Computed values

LaMn2P2 (space group I4/mmm) by r2SCAN (remark: metallic, and in good metals electrons carry most of the heat) -> Pugh's ratio B/G 1.97, longitudinal sound velocity 4.87 km s⁻¹, shear-wave speed c_s 2.68 km s⁻¹, Debye-averaged speed of sound 2.99 km s⁻¹, T_D 336 K, amorphous limit of the lattice thermal conductivity 0.81 W/m-K
Rh6IrPt (space group P4/mmm, #123) by r2SCAN (remark: metallic, and in good metals electrons carry most of the heat) -> Pugh's ratio B/G 1.80, longitudinal sound velocity 5.85 km s⁻¹, shear-wave speed c_s 3.30 km s⁻¹, Debye-averaged speed of sound 3.68 km s⁻¹, T_D 454 K, amorphous limit of the lattice thermal conductivity 1.2 W/m-K
Ca3Pd2Au (space group Cmmm, #65) by r2SCAN (remark: metallic, and in good metals electrons carry most of the heat) -> Pugh's ratio B/G 2.21, longitudinal sound velocity 3.80 km s⁻¹, shear-wave speed c_s 2.02 km s⁻¹, Debye-averaged speed of sound 2.26 km s⁻¹, T_D 239 K, amorphous limit of the lattice thermal conductivity 0.55 W/m-K
CaCu4Si3 (space group P4/mmm) by r2SCAN (remark: metallic, and in good metals electrons carry most of the heat) -> Pugh's ratio B/G 2.15, longitudinal sound velocity 5.88 km s⁻¹, shear-wave speed c_s 3.15 km s⁻¹, Debye-averaged speed of sound 3.52 km s⁻¹, T_D 424 K, amorphous limit of the lattice thermal conductivity 1.1 W/m-K
Y2Ag2Zn3 (space group C2/m, #12) by r2SCAN (remark: metallic, and in good metals electrons carry most of the heat) -> Pugh's ratio B/G 2.51, longitudinal sound velocity 4.17 km s⁻¹, shear-wave speed c_s 2.13 km s⁻¹, Debye-averaged speed of sound 2.39 km s⁻¹, T_D 263 K, amorphous limit of the lattice thermal conductivity 0.64 W/m-K
YZrCu (space group Cmcm, #63) by r2SCAN (remark: metallic, and in good metals electrons carry most of the heat) -> Pugh's ratio B/G 1.99, longitudinal sound velocity 4.63 km s⁻¹, shear-wave speed c_s 2.54 km s⁻¹, Debye-averaged speed of sound 2.83 km s⁻¹, T_D 302 K, amorphous limit of the lattice thermal conductivity 0.69 W/m-K
C3H10CuO8 (space group P-1, #2) by r2SCAN+rVV10 -> Pugh's ratio B/G 2.33, longitudinal sound velocity 4.57 km s⁻¹, shear-wave speed c_s 2.39 km s⁻¹, Debye-averaged speed of sound 2.67 km s⁻¹, T_D 394 K, amorphous limit of the lattice thermal conductivity 1.3 W/m-K
Ac (space group Fm-3m) by r2SCAN (remark: metallic, and in good metals electrons carry most of the heat) -> Pugh's ratio B/G 2.05, longitudinal sound velocity 2.12 km s⁻¹, shear-wave speed c_s 1.15 km s⁻¹, Debye-averaged speed of sound 1.29 km s⁻¹, T_D 107 K, amorphous limit of the lattice thermal conductivity 0.19 W/m-K